Simulation summary

According to diffusion Monte Carlo on cohesion (with LDA's fixed nodes, against r2SCAN), α-quartz SiO2 (P3221) has a DMC correction to E_coh of 0.07 eV per atom.

At the diffusion Monte Carlo on cohesion (with LDA's fixed nodes, against r2SCAN+rVV10) level, (ClO2F)(ClF3) (P1) shows a DMC correction to E_coh of -0.29 eV per atom.

At the diffusion Monte Carlo on cohesion (with LDA's fixed nodes, against r2SCAN+rVV10) level, CaAlSiH (P3m1) shows a DMC correction to E_coh of -0.30 eV per atom.

According to diffusion Monte Carlo on cohesion (with LDA's fixed nodes, against PBE), BeBaPH (P3m1) has a DMC correction to E_coh of -0.07 eV per atom.